Calculated properties

WF6 adsorbed on α-quartz SiO2(10-10) with 7.6 vicinal silanols per nm², coverage 0.76 per nm², intact by r2SCAN+rVV10 -> shortest non-bonded adsorbate W to surface O distance 3.67 angstrom, largest-magnitude change in W-F bond length on adsorption (signed) 0.010 angstrom